{"formula": "tetragonal Ag2 Cu1 Sn1", "sg": "P4/mmm, #123", "case": "neutral Cu antisite on the Sn site (Cu_Sn), 32-site supercell", "xc": "optB88-vdW", "average DOS within approximately ±0.4 eV of the Fermi level [states/eV per atom]": 0.287}
{"formula": "tetragonal Al2 Ir3 Ta1", "sg": "P4/mmm, #123", "xc": "optB86b-vdW", "average DOS within approximately ±0.4 eV of the Fermi level [states/eV per atom]": 0.303}
{"formula": "hexagonal C2 N2 Nb1 Zr3(11-20)", "sg": "P-6m2, #187", "case": "film thickness 6.3 Å", "xc": "r2SCAN+D3(BJ)", "average DOS within approximately ±0.2 eV of the Fermi level [states/eV per atom]": 0.550}
{"formula": "cubic Pt7 Sc1", "sg": "Fm-3m, #225", "case": "neutral Sc antisite on the Pt site (Sc_Pt) (next to 12 Pt), 32-atom supercell, Sc-rich conditions", "xc": "AM05", "remark": "doubtful: it includes the strain energy of another functional's geometry", "E_f [eV]": -4.43}
{"formula": "Sn2O3", "sg": "C2/m", "case": "sheet, 2 layers", "xc": "r2SCAN+D3(BJ)", "IP [eV]": 5.44}
{"formula": "BeCdSe2", "sg": "Pna21", "case": "(100) surface, 16.8 Å film", "xc": "DFT-LDA", "CBM depth below vacuum [eV]": 4.25}
{"formula": "orthorhombic Cd1 Hg2 Se5 Zn2(100)", "sg": "Imm2, #44", "case": "film thickness 8.3 Å", "xc": "HISS", "calculated minimum vertical band gap [eV]": 1.992}
{"formula": "ScW2Al4", "sg": "I4/mmm", "xc": "rSCAN", "average DOS within approximately ±0.4 eV of the Fermi level [states/eV per atom]": 0.433}
{"formula": "monoclinic As1 Mn1 S4", "sg": "C2/m, #12", "xc": "HSEsol", "calculated band gap Eg [eV]": 0.00}
{"formula": "hexagonal Ge1 Nb3 Si2 Zr3", "sg": "P-62m, #189", "xc": "PET-MAD-S 1.6 (machine-learned potential)", "polycrystalline shear modulus in the Voigt-Reuss-Hill approximation [GPa]": 67.42, "Hill-averaged Young's modulus [GPa]": 174.1, "C11 [GPa]": 228.7, "C12 [GPa]": 106.3, "C13 [GPa]": 95.20, "C33 [GPa]": 204.3}
{"formula": "monoclinic Au2 Pd6 Zr1", "sg": "C2/m, #12", "xc": "r2SCAN+SOC", "average DOS within approximately ±0.4 eV of the Fermi level [states/eV per atom]": 0.509}
{"formula": "rhombohedral Al1 Ga2 In3 N6", "sg": "R3, #146", "case": "Pb-on-Ga substitution (Pb_Ga) (site 1 of 2), 1/4 substitution", "xc": "HSE06 hybrid DFT", "remark": "doubtful: it includes the strain energy of another functional's geometry", "substitutional energy [eV]": 3.13}
{"formula": "orthorhombic Ni1 O5 Ti2", "sg": "Cmcm, #63", "xc": "EV93", "total magnetic moment per atom [μ_B/atom]": 0.25}
{"formula": "zircon-type GdVO4", "case": "Pb-on-vanadium substitution (Pb_V), 1/6 substitution", "xc": "DFT (PBEsol)", "unit-cell parameter a [angstrom]": 7.201, "lattice constant c [angstrom]": 6.441, "⟨d⟩ from the doped site to its 4 NNs [angstrom]": 2.019, "volumetric strain based on volume per atom [%]": 2.764}
{"formula": "tetragonal Ca1 In1 N1", "sg": "P4/nmm, #129", "case": "neutral N vacancy (V_N), 24-site supercell", "xc": "DFT-LDA", "average DOS within approximately ±0.4 eV of the Fermi level [states/eV per atom]": 0.138}
{"formula": "orthorhombic Ni1 Pt7 Zr1", "sg": "Fmm2, #42", "xc": "EAM (force field)", "K0 [GPa]": 222}